First-principles data

Compound; Symmetry; System; Method; Remark; Result; observed
monoclinic MgCu2SiSeTe3; Cm; -; MACE-MPA-0 (machine-learned potential); -; V/N 27.0 Å³/atom; -
Si3Sb4; P63/m; -; PET-OMat-S (machine-learned potential); without LO-TO splitting; maximum zone-center phonon frequency (no LO-TO splitting) 321 1/cm; -
triclinic Ta5NbAs2P4; P1; -; DFT-LDA; doubtful: it includes the strain energy of another functional's geometry; mixing enthalpy with respect to Fdd2 Nb3AsP2 and Fdd2 Ta3AsP2 -0.148 meV per atom; -
rhombohedral Li5H4F; R-3m; -; SCAN; -; calculated bandgap energy 4.24 eV; -
monoclinic KNaLi2Be4P4; C2/m; -; GGA-PBEsol; -; "polycrystalline transverse sound velocity 4.394 km/s; Debye temperature from elastic wave velocities 573.3 K"; -
triclinic Hg2SiSe2S2; P1; -; GGA-PBEsol; -; ΔEf -0.36 eV atom⁻¹; -
tetragonal Mg5OSe4; I-4m2; -; HSE06 hybrid DFT; without LO-TO splitting; maximum zone-center phonon frequency (no LO-TO splitting) 426 1/cm; -
orthorhombic KLiTa2O6; Pmm2; -; TASK; doubtful; orientationally averaged effective hole mass (harmonic average) 1.667 m_e; -
In2AlGaSe6; P1; -; GGA-PBEsol; -; V/N 26.5 Å³/atom; -
tetragonal ZrTaAu; P4/nmm; -; SOGGA11; -; D(E) averaged from about 0.4 eV below to about 0.4 eV above EF 0.822 states/eV per atom; -
rhombohedral SrCO3; R3m; +0.75% [0001] uniaxial strain; SCAN; -; "strain energy per atom -0.043 meV per atom; uniaxial stress (+ tensile, − compressive) 0.309 GPa"; -
trigonal Rb6OPo2; P-3m1; -; MS-B86bl; -; me* 0.25 m_e; -
tetragonal BeO; P4_2/mnm; +3% [100] uniaxial strain; MACE-MPA-0+D3(BJ) (machine-learned potential); -; "strain energy per atom 5.570 meV per atom; uniaxial stress (+ tensile, − compressive) 8.357 GPa"; -
chalcopyrite CuInSe2; I-42d; at p = 2 GPa; HSE06 hybrid DFT; -; calculated bandgap energy 0.83 eV; CuInSe2 (I-42d) at ambient pressure: band gap = 1.04 eV (298 K)
orthorhombic RhAuAg4; Pmmm; -; r2SCAN meta-GGA; -; calculated bandgap energy 0.00 eV; -
tetragonal Ba4BiTe2Br; I4/mmm; -; r²SCAN+D4; doubtful; static dielectric constant κ 13.2; -